Crystal	System	Method	Remark	log10(r/s⁻¹) per free site from the gas at 1 Torr and 300 °C	log10(r/s⁻¹) per free site from the gas at 1 Torr and 400 °C	log_10 k(100 °C) for barrier crossing by the adsorbed reactant (k in s⁻¹)	log_10 k(200 °C) for barrier crossing by the adsorbed reactant (k in s⁻¹)	log_10 k(300 °C) for barrier crossing by the adsorbed reactant (k in s⁻¹)	log_10 k(400 °C) for barrier crossing by the adsorbed reactant (k in s⁻¹)
SiO2 (amorphous, OH coverage 4.1 nm⁻²)	reaction (O)2Sn(NMe2)2* + H2O → (O)2Sn(NMe2)(OH)* + HNMe2 (co-reactant's ligand exchange; following O-H* + Sn(NMe2)4 → O-Sn(NMe2)3* + HNMe2 and then O-H* + O-Sn(NMe2)3* → (O)2Sn(NMe2)2* + HNMe2; the grafted Sn is bonded to two O of the surface), lateral cell size 1.45 nm²	transition-state theory on r2SCAN+rVV10	this method missed its lab check on barriers; one patch of a glass that a learned potential made; the products lie above the transition state	4.9	4.4	8.2	9.1	9.7	10.2